O3-NaCoO₂, +0.5% uniaxial deformation along [1-100] by PBEsol => atomic volume 9.3 Å³ per atom
Tl₂PbZn₂S₄ (No. 12), fixed Cs₂PbZn₂S₄ cell by HSE06 => calculated Eg (direct) 2.334 eV
Nb₂MnFeIr₂Al₂ (No. 115) by PBEsol => net spin moment 0.11 Bohr magnetons per atom
ordered SnSe₀.₅Te₀.₅, sheet, in-plane εxx = εyy = -1% by HSE06 => ionization potential (IP) 4.32 eV